Simulation summary

With r2SCAN+SOC, we obtain for orthorhombic TiW2Pt (No. 40) an atomic volume of 15.6 Å³/atom.